Relaxed structures from a DFT study of these cases:
- tricarbonyl(trimethylenemethane)ruthenium adsorbed on a full inhibitor layer of butylsilane (bound by SiH3(nBu) → SiC4H10* + H2; 6.3 per nm²) on bare Ru(0001)
- the reaction Ru(tmm)(CO)3 → Ru(tmm)(CO)2* + CO* (Ru(tmm)(CO)3 = tricarbonyl(trimethylenemethane)ruthenium) at a full inhibitor layer of butylsilane (bound by SiH3(nBu) → SiC4H10* + H2; 6.3 per nm²) on bare Ru(0001)
- the reaction Ru(tmm)(CO)3 → C7H5O3Ru* + H* (by C-H scission; Ru(tmm)(CO)3 = tricarbonyl(trimethylenemethane)ruthenium) at a full inhibitor layer of butylsilane (bound by SiH3(nBu) → SiC4H10* + H2; 6.3 per nm²) on bare Ru(0001)
- the reaction [C4H10Si]* + Ru(tmm)(CO)3 → [C4H10Si]Ru(tmm)(CO)2* + CO (Ru(tmm)(CO)3 = tricarbonyl(trimethylenemethane)ruthenium) at a full inhibitor layer of butylsilane (bound by SiH3(nBu) → SiC4H10* + H2; 6.3 per nm²) on bare Ru(0001)
- tricarbonyl(trimethylenemethane)ruthenium adsorbed on a full inhibitor layer of butylsilane (bound by SiH3(nBu) → SiC4H10* + H2; 6.3 per nm²), less one molecule per cell, on bare Ru(0001)
- the reaction Ru(tmm)(CO)3 → Ru(tmm)(CO)2* + CO* (Ru(tmm)(CO)3 = tricarbonyl(trimethylenemethane)ruthenium) at a full inhibitor layer of butylsilane (bound by SiH3(nBu) → SiC4H10* + H2; 6.3 per nm²), less one molecule per cell, on bare Ru(0001)
- the reaction Ru(tmm)(CO)3 → C7H5O3Ru* + H* (by C-H scission; Ru(tmm)(CO)3 = tricarbonyl(trimethylenemethane)ruthenium) at a full inhibitor layer of butylsilane (bound by SiH3(nBu) → SiC4H10* + H2; 6.3 per nm²), less one molecule per cell, on bare Ru(0001)
- the reaction [C4H10Si]* + Ru(tmm)(CO)3 → [C4H10Si]Ru(tmm)(CO)2* + CO (Ru(tmm)(CO)3 = tricarbonyl(trimethylenemethane)ruthenium) at a full inhibitor layer of butylsilane (bound by SiH3(nBu) → SiC4H10* + H2; 6.3 per nm²), less one molecule per cell, on bare Ru(0001)

They can include metastable forms and reference structures, such as a clean host or a free molecule. Learned potentials proposed many of the starting structures, and made any amorphous part.

A slab (C47H106O3Ru101Si10), relaxed in r2SCAN+rVV10 with the first 50 atoms held:
267
Lattice="13.485 0 0 -6.7425 11.6784 0 0 0 32.5" pbc="T T F"
Ru 0 1.557 6
Ru 2.697 1.557 6
Ru 5.394 1.557 6
Ru 8.091 1.557 6
Ru 10.788 1.557 6
Ru -1.349 3.893 6
Ru 1.348 3.893 6
Ru 4.045 3.893 6
Ru 6.742 3.893 6
Ru 9.439 3.893 6
Ru -2.697 6.229 6
Ru 0 6.229 6
Ru 2.697 6.229 6
Ru 5.394 6.229 6
Ru 8.091 6.229 6
Ru -4.046 8.564 6
Ru -1.349 8.564 6
Ru 1.348 8.564 6
Ru 4.045 8.564 6
Ru 6.742 8.564 6
Ru -5.394 10.9 6
Ru -2.697 10.9 6
Ru 0 10.9 6
Ru 2.697 10.9 6
Ru 5.394 10.9 6
Ru 1.348 0.779 8.126
Ru 4.045 0.779 8.126
Ru 6.742 0.779 8.126
Ru 9.439 0.779 8.126
Ru 12.136 0.779 8.126
Ru 0 3.114 8.126
Ru 2.697 3.114 8.126
Ru 5.394 3.114 8.126
Ru 8.091 3.114 8.126
Ru 10.788 3.114 8.126
Ru -1.349 5.45 8.126
Ru 1.348 5.45 8.126
Ru 4.045 5.45 8.126
Ru 6.742 5.45 8.126
Ru 9.439 5.45 8.126
Ru -2.697 7.786 8.126
Ru 0 7.786 8.126
Ru 2.697 7.786 8.126
Ru 5.394 7.786 8.126
Ru 8.091 7.786 8.126
Ru -4.046 10.121 8.126
Ru -1.349 10.121 8.126
Ru 1.348 10.121 8.126
Ru 4.045 10.121 8.126
Ru 6.742 10.121 8.126
Ru -0.015 1.548 10.238
Ru 2.702 1.564 10.222
Ru 5.385 1.565 10.236
Ru 8.099 1.552 10.228
Ru 10.805 1.555 10.2
Ru -1.358 3.901 10.236
Ru 1.356 3.888 10.228
Ru 4.063 3.89 10.199
Ru 6.728 3.883 10.238
Ru 9.445 3.899 10.222
Ru -2.68 6.226 10.199
Ru -0.015 6.219 10.237
Ru 2.702 6.235 10.221
Ru 5.385 6.236 10.235
Ru 8.099 6.224 10.228
Ru -4.04 8.571 10.222
Ru -1.358 8.572 10.234
Ru 1.356 8.56 10.228
Ru 4.062 8.562 10.199
Ru 6.728 8.555 10.238
Ru -5.387 10.895 10.229
Ru -2.68 10.898 10.199
Ru -0.014 10.891 10.238
Ru 2.702 10.907 10.223
Ru 5.385 10.908 10.236
Ru 4.02 0.738 12.341
Ru 1.36 0.752 12.328
Ru 9.448 0.756 12.337
Ru 2.705 3.091 12.335
Ru 8.103 3.087 12.327
Ru 10.764 3.074 12.342
Ru 1.36 5.423 12.326
Ru 4.02 5.409 12.34
Ru 9.448 5.427 12.336
Ru -2.722 7.745 12.34
Ru 2.705 7.763 12.335
Ru 8.103 7.759 12.328
Ru -4.037 10.098 12.336
Ru 1.36 10.095 12.329
Ru 4.021 10.081 12.343
Ru 6.771 0.743 12.382
Ru 12.125 0.763 12.389
Ru 0.028 3.08 12.381
Ru 5.382 3.098 12.39
Ru -1.36 5.434 12.389
Ru 6.772 5.415 12.38
Ru 0.027 7.751 12.377
Ru 5.382 7.77 12.388
Ru -1.361 10.106 12.388
Ru 6.77 10.086 12.381
H 10.706 1.619 13.426
H 3.962 3.955 13.425
H -2.779 6.291 13.425
H 3.963 8.625 13.425
H -2.78 10.962 13.425
H 1.374 0.625 14.015
H 8.115 2.958 14.012
H 1.372 5.293 14.01
H 8.116 7.63 14.013
H 1.373 9.968 14.015
Si 8.164 0.031 14.129
Si 5.359 1.476 14.092
Si 1.42 2.366 14.126
Si -1.381 3.816 14.092
Si 8.164 4.698 14.126
Si 5.361 6.148 14.088
Si 1.414 7.035 14.121
Si -1.382 8.486 14.089
Si -5.323 9.371 14.126
Si 5.36 10.822 14.093
C 5.146 1.157 15.942
C -1.594 3.497 15.942
C 5.15 5.831 15.936
C -1.596 8.161 15.936
C 5.149 10.509 15.944
H 5.442 0.107 16.049
C 1.647 2.226 15.997
H -1.298 2.447 16.046
C 8.389 4.548 15.997
H 5.444 4.78 16.043
C 1.639 6.889 15.989
H -1.305 7.109 16.036
C -5.098 9.226 15.997
C 1.643 11.558 16.002
H 2.092 1.229 16.09
H 8.834 3.551 16.083
H 2.089 5.895 16.077
H -4.654 8.229 16.088
H 5.445 9.459 16.053
H 2.09 10.562 16.085
H 4.08 1.183 16.171
H 10.824 3.521 16.169
H 4.084 5.858 16.166
H -2.663 8.189 16.164
H 4.083 10.535 16.173
H 10.209 1.002 16.315
H 3.474 3.347 16.287
H -3.269 5.666 16.299
H 3.462 8.019 16.265
H -3.269 10.345 16.287
H 0.664 2.138 16.464
H 6.943 2.202 16.496
H 0.201 4.541 16.509
H 7.405 4.457 16.462
H 0.659 6.798 16.46
H 6.95 6.874 16.487
H 7.404 9.14 16.464
H 0.202 9.199 16.505
H 0.659 11.462 16.465
H -6.541 11.56 16.494
C 9.247 0.845 16.812
C 2.513 3.2 16.789
H 2.049 4.187 16.834
C 9.253 5.518 16.797
H 8.79 6.505 16.846
C 2.508 7.864 16.777
H 2.039 8.847 16.836
C -4.23 10.199 16.789
H -4.693 11.186 16.835
H 12.225 0.705 16.947
H 8.78 1.829 16.872
C 5.942 2.039 16.898
H 5.483 3.031 16.941
C -0.802 4.374 16.907
C 5.948 6.712 16.891
H 5.491 7.704 16.936
C -0.801 9.032 16.902
C 5.944 11.393 16.9
H -1.261 5.365 16.957
H -1.259 10.024 16.957
H 3.194 1.691 18.134
H 9.924 3.998 18.137
H 3.212 6.344 18.096
H -3.552 8.686 18.132
H 3.185 10.993 18.135
C 9.456 0.298 18.224
C 2.724 2.676 18.209
H -0.242 2.799 18.239
C 9.459 4.985 18.214
H 6.516 5.146 18.23
C 2.743 7.328 18.187
H -0.245 7.45 18.232
C -4.019 9.673 18.208
H 6.515 9.829 18.244
H 6.508 0.481 18.252
C 6.062 1.478 18.312
C -0.685 3.796 18.314
C 6.069 6.142 18.301
C -0.691 8.446 18.306
C 6.074 10.828 18.312
H 4.483 8.566 18.539
H 4.491 3.852 18.623
H -2.249 6.14 18.645
H -2.246 10.842 18.624
H 8.482 0.116 18.685
H 1.108 0.305 18.742
H 5.068 1.332 18.74
H 11.219 1.479 18.655
H 1.75 2.501 18.672
H -1.68 3.644 18.737
H 8.483 4.813 18.674
H 5.076 5.989 18.726
H 1.779 7.148 18.671
H -1.688 8.293 18.721
H -4.993 9.5 18.673
H 7.845 2.611 18.771
H 1.091 4.937 18.791
H 7.85 7.274 18.775
H 1.101 9.544 18.831
H 5.085 10.684 18.75
C 10.288 1.185 19.137
C 3.556 3.576 19.107
C -3.192 5.877 19.119
C 3.597 8.221 19.069
C -3.183 10.569 19.106
C 0.176 0.02 19.231
C 6.893 2.356 19.236
C 6.898 7.01 19.235
C 0.146 4.655 19.256
C 0.128 9.302 19.259
H -3.706 11.494 19.349
H 9.755 2.098 19.407
H 3.029 4.499 19.353
H -3.71 6.807 19.355
H 3.051 9.107 19.402
H -0.346 0.941 19.499
H 6.38 3.292 19.463
H -0.372 5.578 19.524
H 6.384 7.942 19.479
H -0.372 10.245 19.484
H 3.802 3.079 20.049
H 3.936 7.689 19.96
H -2.94 10.072 20.049
H 10.545 0.669 20.067
H -2.963 5.38 20.065
H 7.106 1.855 20.181
H 0.378 4.13 20.185
H 7.114 6.498 20.176
H 0.297 8.787 20.207
H -6.315 11.179 20.157
O 1.281 11.439 21.467
O 1.786 6.81 21.624
O 5.485 9.582 21.593
C 1.859 10.624 22.024
C 2.172 7.762 22.129
C 4.471 9.481 22.112
Ru 2.809 9.317 23.046
C 1.384 9.22 24.775
H 0.719 10.072 24.842
C 3.323 10.657 24.769
H 2.701 11.541 24.836
H 0.927 8.248 24.911
C 3.597 8.261 24.861
H 4.386 10.811 24.902
H 3.191 7.267 25
H 4.667 8.362 24.995
C 2.76 9.391 25.123

A slab (C47H106O3Ru101Si10), relaxed in r2SCAN+rVV10 with the first 50 atoms held:
267
Lattice="13.485 0 0 -6.7425 11.6784 0 0 0 32.5" pbc="T T F"
Ru 0 1.557 6
Ru 2.697 1.557 6
Ru 5.394 1.557 6
Ru 8.091 1.557 6
Ru 10.788 1.557 6
Ru -1.349 3.893 6
Ru 1.348 3.893 6
Ru 4.045 3.893 6
Ru 6.742 3.893 6
Ru 9.439 3.893 6
Ru -2.697 6.229 6
Ru 0 6.229 6
Ru 2.697 6.229 6
Ru 5.394 6.229 6
Ru 8.091 6.229 6
Ru -4.046 8.564 6
Ru -1.349 8.564 6
Ru 1.348 8.564 6
Ru 4.045 8.564 6
Ru 6.742 8.564 6
Ru -5.394 10.9 6
Ru -2.697 10.9 6
Ru 0 10.9 6
Ru 2.697 10.9 6
Ru 5.394 10.9 6
Ru 1.348 0.779 8.126
Ru 4.045 0.779 8.126
Ru 6.742 0.779 8.126
Ru 9.439 0.779 8.126
Ru 12.136 0.779 8.126
Ru 0 3.114 8.126
Ru 2.697 3.114 8.126
Ru 5.394 3.114 8.126
Ru 8.091 3.114 8.126
Ru 10.788 3.114 8.126
Ru -1.349 5.45 8.126
Ru 1.348 5.45 8.126
Ru 4.045 5.45 8.126
Ru 6.742 5.45 8.126
Ru 9.439 5.45 8.126
Ru -2.697 7.786 8.126
Ru 0 7.786 8.126
Ru 2.697 7.786 8.126
Ru 5.394 7.786 8.126
Ru 8.091 7.786 8.126
Ru -4.046 10.121 8.126
Ru -1.349 10.121 8.126
Ru 1.348 10.121 8.126
Ru 4.045 10.121 8.126
Ru 6.742 10.121 8.126
Ru -0.013 1.546 10.24
Ru 2.703 1.565 10.223
Ru 5.384 1.566 10.234
Ru 8.097 1.552 10.229
Ru 10.805 1.555 10.2
Ru -1.359 3.901 10.234
Ru 1.354 3.887 10.229
Ru 4.062 3.89 10.201
Ru 6.729 3.881 10.24
Ru 9.445 3.901 10.223
Ru -2.68 6.226 10.2
Ru -0.013 6.217 10.239
Ru 2.703 6.237 10.223
Ru 5.383 6.237 10.234
Ru 8.097 6.223 10.229
Ru -4.04 8.573 10.222
Ru -1.359 8.573 10.233
Ru 1.355 8.559 10.228
Ru 4.063 8.562 10.199
Ru 6.729 8.553 10.239
Ru -5.388 10.895 10.229
Ru -2.68 10.898 10.2
Ru -0.013 10.888 10.24
Ru 2.703 10.908 10.223
Ru 5.383 10.909 10.233
Ru 4.022 0.74 12.332
Ru 1.369 0.752 12.331
Ru 9.445 0.758 12.344
Ru 2.702 3.093 12.343
Ru 8.111 3.088 12.332
Ru 10.765 3.077 12.333
Ru 1.369 5.423 12.329
Ru 4.023 5.412 12.333
Ru 9.445 5.43 12.343
Ru -2.721 7.748 12.331
Ru 2.703 7.765 12.341
Ru 8.111 7.759 12.331
Ru -4.04 10.101 12.342
Ru 1.369 10.095 12.332
Ru 4.022 10.083 12.332
Ru 6.767 0.745 12.379
Ru 12.125 0.767 12.391
Ru 0.024 3.081 12.379
Ru 5.382 3.101 12.393
Ru -1.36 5.438 12.391
Ru 6.767 5.417 12.378
Ru 0.025 7.752 12.374
Ru 5.382 7.774 12.391
Ru -1.36 10.109 12.391
Ru 6.766 10.088 12.377
H 10.719 1.609 13.418
H 3.975 3.944 13.418
H -2.767 6.28 13.417
H 3.975 8.616 13.417
H -2.768 10.95 13.417
H 1.437 0.632 14.03
H 8.18 2.969 14.031
H 1.438 5.301 14.027
H 8.18 7.639 14.029
H 1.438 9.976 14.031
Si 8.14 0.028 14.129
Si 5.363 1.483 14.092
Si 1.397 2.363 14.127
Si -1.379 3.825 14.092
Si 8.14 4.7 14.127
Si 5.364 6.16 14.091
Si 1.397 7.033 14.121
Si -1.375 8.491 14.087
Si -5.346 9.371 14.124
Si 5.363 10.832 14.09
H 3.986 0.667 15.865
C 4.944 1.2 15.918
H 10.73 3.008 15.864
C -1.798 3.543 15.918
H 3.991 5.347 15.868
C 4.947 5.883 15.918
H -2.754 7.668 15.851
C -1.796 8.201 15.909
H 3.987 10.018 15.862
C 4.943 10.552 15.916
C 1.437 2.277 16.006
C 8.181 4.613 16.007
C 1.437 6.945 15.999
C -5.308 9.284 16.003
C 1.435 11.616 16.01
H 5.65 0.483 16.338
H 0.564 1.665 16.26
H 2.298 1.664 16.282
H -1.092 2.823 16.335
H 7.307 4.002 16.26
H 9.041 3.999 16.282
H 5.655 5.166 16.338
H 0.566 6.33 16.253
H 2.299 6.336 16.276
H -1.092 7.48 16.328
H -4.448 8.67 16.277
H 7.304 8.673 16.255
H 5.649 9.834 16.336
H 0.561 11.002 16.259
H 2.295 11.003 16.284
H 10.853 0.801 16.387
H 7.435 1.923 16.408
H 4.112 3.129 16.379
H 0.694 4.262 16.4
H -2.631 5.468 16.399
H 7.442 6.601 16.402
H 4.114 7.811 16.387
H 0.69 8.931 16.389
H -2.624 10.129 16.377
H -6.047 11.272 16.394
C 11.549 0.085 16.829
C 8.138 1.212 16.845
H 9.111 1.714 16.821
C 4.809 2.415 16.826
C 1.402 3.555 16.835
H 2.373 4.058 16.802
C -1.935 4.749 16.838
C 8.147 5.891 16.837
H 9.119 6.391 16.808
C 4.811 7.095 16.83
C 1.397 8.224 16.825
H 2.367 8.728 16.796
C -1.935 9.409 16.825
C -5.343 10.562 16.831
H -4.37 11.062 16.802
H 12.503 0.615 16.902
H 5.762 2.947 16.893
H -0.981 5.281 16.913
H 5.765 7.627 16.901
H -0.98 9.936 16.909
H 10.12 3.853 18.15
H 3.382 6.205 18.146
H -3.383 8.515 18.117
H 3.375 10.877 18.147
H 3.377 1.542 18.155
C 4.344 2.05 18.232
C -2.398 4.36 18.237
C 4.348 6.714 18.232
C -2.419 9.025 18.218
H 6.767 9.764 18.249
C 4.343 11.382 18.231
H 6.764 0.4 18.259
C 7.731 0.914 18.287
H 0.036 2.749 18.259
C 1.005 3.259 18.279
H 6.776 5.087 18.257
C 7.746 5.594 18.28
H 0.029 7.418 18.251
C 1 7.924 18.268
C -5.746 10.266 18.274
H -1.716 3.615 18.65
H 5.031 5.973 18.65
H 5.024 10.638 18.648
H 8.428 0.198 18.723
H 0.279 0.571 18.739
H 5.025 1.315 18.665
H 1.702 2.537 18.707
H 7.017 2.909 18.714
H 3.642 4.039 18.689
H 8.441 4.87 18.708
H 0.273 5.24 18.739
H 1.696 7.197 18.688
H 7.02 7.578 18.737
H -1.743 8.286 18.652
H 3.625 8.685 18.746
H -5.056 9.536 18.699
H -3.101 11.023 18.684
H 10.356 1.669 18.752
H -3.123 6.326 18.769
H 0.237 9.884 18.781
C 10.971 0.882 19.183
C 7.626 2.138 19.181
C 4.225 3.249 19.158
C 0.912 4.478 19.18
C -2.515 5.532 19.197
C 7.653 6.812 19.181
C 4.227 7.891 19.185
C 0.921 9.134 19.178
C -2.558 10.208 19.158
C -5.829 11.482 19.178
H 1.89 4.931 19.349
H 1.892 9.615 19.301
H 1.893 0.251 19.35
H 11.949 1.316 19.398
H 8.605 2.574 19.385
H 5.205 3.667 19.395
H -1.539 5.961 19.428
H 8.632 7.262 19.357
H 5.204 8.318 19.419
H -1.583 10.601 19.456
H 10.521 0.588 20.134
H 7.17 1.891 20.143
H 3.74 2.986 20.1
H -2.972 5.235 20.145
H 3.759 7.599 20.129
H -3.098 9.938 20.069
H 0.496 4.218 20.157
H 7.231 6.554 20.156
H 0.569 8.85 20.172
H -6.248 11.223 20.154
O 1.616 11.352 21.543
O 3.841 0.802 21.575
O -1.656 8.036 21.699
C 4.59 0.117 22.102
C 0.638 11.087 22.073
C -1.385 9.038 22.181
Ru -0.942 10.674 23.07
C 6.199 0.406 24.764
H 7.233 0.72 24.838
C 0.094 9.759 24.833
H 5.456 1.187 24.868
H 1.143 10.02 24.909
C -2.238 10.372 24.872
H -0.15 8.716 24.992
H -2.534 9.343 25.032
H -3.019 11.114 24.979
C -0.887 10.751 25.147

A slab (C40H100Ru100Si10), relaxed in r2SCAN+rVV10 with the first 50 atoms held:
250
Lattice="13.485 0 0 -6.7425 11.6784 0 0 0 27.5" pbc="T T F"
Ru 0 1.557 6
Ru 2.697 1.557 6
Ru 5.394 1.557 6
Ru 8.091 1.557 6
Ru 10.788 1.557 6
Ru -1.349 3.893 6
Ru 1.348 3.893 6
Ru 4.045 3.893 6
Ru 6.742 3.893 6
Ru 9.439 3.893 6
Ru -2.697 6.229 6
Ru 0 6.229 6
Ru 2.697 6.229 6
Ru 5.394 6.229 6
Ru 8.091 6.229 6
Ru -4.046 8.564 6
Ru -1.349 8.564 6
Ru 1.348 8.564 6
Ru 4.045 8.564 6
Ru 6.742 8.564 6
Ru -5.394 10.9 6
Ru -2.697 10.9 6
Ru 0 10.9 6
Ru 2.697 10.9 6
Ru 5.394 10.9 6
Ru 1.348 0.779 8.126
Ru 4.045 0.779 8.126
Ru 6.742 0.779 8.126
Ru 9.439 0.779 8.126
Ru 12.136 0.779 8.126
Ru 0 3.114 8.126
Ru 2.697 3.114 8.126
Ru 5.394 3.114 8.126
Ru 8.091 3.114 8.126
Ru 10.788 3.114 8.126
Ru -1.349 5.45 8.126
Ru 1.348 5.45 8.126
Ru 4.045 5.45 8.126
Ru 6.742 5.45 8.126
Ru 9.439 5.45 8.126
Ru -2.697 7.786 8.126
Ru 0 7.786 8.126
Ru 2.697 7.786 8.126
Ru 5.394 7.786 8.126
Ru 8.091 7.786 8.126
Ru -4.046 10.121 8.126
Ru -1.349 10.121 8.126
Ru 1.348 10.121 8.126
Ru 4.045 10.121 8.126
Ru 6.742 10.121 8.126
Ru -0.013 1.546 10.24
Ru 2.703 1.565 10.223
Ru 5.384 1.566 10.234
Ru 8.096 1.552 10.229
Ru 10.805 1.555 10.2
Ru -1.358 3.901 10.234
Ru 1.354 3.887 10.229
Ru 4.062 3.891 10.2
Ru 6.73 3.882 10.239
Ru 9.445 3.901 10.223
Ru -2.68 6.227 10.2
Ru -0.013 6.218 10.24
Ru 2.703 6.237 10.223
Ru 5.384 6.237 10.234
Ru 8.096 6.223 10.229
Ru -4.04 8.572 10.223
Ru -1.358 8.573 10.234
Ru 1.353 8.558 10.229
Ru 4.062 8.563 10.2
Ru 6.73 8.553 10.24
Ru -5.389 10.894 10.229
Ru -2.68 10.898 10.2
Ru -0.013 10.889 10.24
Ru 2.703 10.908 10.223
Ru 5.384 10.908 10.234
Ru 4.023 0.742 12.333
Ru 1.369 0.753 12.332
Ru 9.445 0.759 12.342
Ru 2.703 3.095 12.343
Ru 8.112 3.088 12.332
Ru 10.766 3.077 12.332
Ru 1.369 5.424 12.331
Ru 4.023 5.413 12.332
Ru 9.445 5.43 12.342
Ru -2.719 7.749 12.333
Ru 2.702 7.766 12.342
Ru 8.111 7.76 12.332
Ru -4.04 10.102 12.343
Ru 1.369 10.096 12.333
Ru 4.023 10.085 12.333
Ru 6.766 0.746 12.381
Ru 12.125 0.767 12.39
Ru 0.024 3.081 12.38
Ru 5.382 3.104 12.389
Ru -1.36 5.439 12.389
Ru 6.766 5.417 12.38
Ru 0.024 7.753 12.382
Ru 5.382 7.774 12.39
Ru -1.36 10.11 12.389
Ru 6.767 10.088 12.381
H 10.719 1.608 13.416
H 3.974 3.945 13.416
H -2.768 6.281 13.416
H 3.974 8.615 13.416
H -2.767 10.951 13.416
H 1.444 0.628 14.029
H 8.186 2.963 14.028
H 1.442 5.301 14.028
H 8.184 7.635 14.029
H 1.444 9.97 14.029
Si 8.143 0.026 14.125
Si 5.363 1.493 14.091
Si 1.4 2.362 14.126
Si -1.379 3.826 14.091
Si 8.142 4.697 14.125
Si 5.363 6.162 14.091
Si 1.4 7.032 14.126
Si -1.381 8.5 14.092
Si -5.342 9.368 14.126
Si 5.364 10.834 14.091
H 3.989 0.665 15.858
C 4.944 1.201 15.915
H 10.731 2.999 15.858
C -1.799 3.535 15.915
H 3.986 5.335 15.857
C 4.942 5.87 15.915
H -2.756 7.674 15.859
C -1.8 8.209 15.916
H 3.99 10.006 15.859
C 4.945 10.542 15.916
C 1.437 2.27 16.005
C 8.178 4.605 16.004
C 1.435 6.941 16.005
C -5.305 9.277 16.005
C 1.438 11.613 16.004
H 5.653 0.48 16.325
H 0.562 1.659 16.255
H 2.296 1.655 16.28
H -1.09 2.814 16.328
H 7.303 3.994 16.254
H 9.036 3.989 16.281
H 5.65 5.149 16.327
H 0.56 6.331 16.254
H 2.293 6.325 16.282
H -1.092 7.488 16.327
H -4.446 8.661 16.281
H 7.305 8.666 16.255
H 5.654 9.822 16.327
H 0.563 11.001 16.254
H 2.297 10.998 16.28
H 10.853 0.786 16.408
H 7.44 1.921 16.4
H 4.11 3.122 16.412
H 0.697 4.257 16.401
H -2.633 5.457 16.405
H 7.437 6.591 16.401
H 4.107 7.791 16.407
H 0.694 8.927 16.4
H -2.634 10.131 16.41
H -6.046 11.263 16.402
C 11.55 0.065 16.843
C 8.145 1.211 16.835
H 9.117 1.712 16.808
C 4.806 2.4 16.845
C 1.402 3.547 16.836
H 2.374 4.048 16.808
C -1.936 4.737 16.841
C 8.142 5.881 16.835
H 9.114 6.383 16.806
C 4.805 7.071 16.841
C 1.4 8.218 16.835
H 2.372 8.721 16.805
C -1.937 9.41 16.844
C -5.34 10.553 16.836
H -4.368 11.055 16.808
H 12.503 0.596 16.922
H 5.76 2.931 16.926
H -0.983 5.268 16.919
H 5.758 7.603 16.92
H -0.984 9.941 16.922
H 3.372 1.492 18.144
H 10.116 3.832 18.145
H 3.373 6.166 18.146
H -3.368 8.503 18.147
H 3.375 10.837 18.145
C 4.339 1.997 18.239
C -2.402 4.339 18.237
C 4.34 6.672 18.238
C -2.402 9.009 18.24
C 4.341 11.344 18.239
H 6.774 0.405 18.254
C 7.743 0.912 18.278
H 0.032 2.74 18.255
C 1.001 3.248 18.278
H 6.774 5.073 18.256
C 7.743 5.583 18.278
H 0.034 7.409 18.257
C 1.002 7.92 18.278
H 6.777 9.744 18.256
C -5.74 10.254 18.279
H 5.02 1.247 18.647
H -1.72 3.593 18.649
H 5.022 5.926 18.648
H -1.72 8.262 18.649
H 5.023 10.597 18.649
H 8.438 0.187 18.704
H 0.274 0.558 18.737
H 1.696 2.525 18.706
H 7.017 2.894 18.742
H 8.439 4.86 18.705
H 0.273 5.23 18.738
H 1.7 7.199 18.705
H 7.013 7.564 18.738
H -5.044 9.531 18.706
H 0.269 9.9 18.736
H 10.358 1.629 18.775
H 3.614 3.958 18.787
H -3.129 6.303 18.77
H 3.613 8.635 18.775
H -3.13 10.97 18.783
C 10.962 0.833 19.205
C 7.653 2.129 19.181
C 4.22 3.16 19.21
C 0.909 4.466 19.18
C -2.523 5.508 19.201
C 7.65 6.801 19.18
C 4.22 7.84 19.203
C 0.907 9.138 19.179
C -2.521 10.174 19.207
C -5.834 11.472 19.181
H 8.628 7.254 19.349
H 1.884 9.593 19.349
H 1.886 0.245 19.355
H 11.939 1.258 19.441
H 8.632 2.58 19.351
H 5.198 3.584 19.446
H 1.887 4.918 19.351
H -1.547 5.935 19.435
H 5.197 8.268 19.434
H -1.545 10.603 19.44
H 10.498 0.53 20.146
H -2.986 5.208 20.144
H 3.761 7.538 20.148
H 7.237 1.868 20.158
H 3.76 2.852 20.152
H 0.491 4.207 20.156
H 7.235 6.542 20.157
H 0.491 8.879 20.156
H -2.979 9.868 20.151
H -6.255 11.213 20.156
